Computed values

r2SCAN+SOC predicts that LiScTaCoCu₂Al₃ (space group Pm) has an electronic DOS in a window of about ±0.2 eV centered on the Fermi energy of 0.651 states/eV per atom.